Computed values

Task: estimate the rev-vdW-DF2 result for solid Sr(hmds)2(tmeda) (molecular crystal in the C2/c structure, primitive cell of 2 formula units).
Answer: mean distance between bonded strontium and nitrogen atoms 2.595 Å, shortest nonbonded H...H distance between molecules 2.12 Å, closest intermolecular C···H contact 2.93 Å and shortest nonbonded C...C distance between molecules 3.86 Å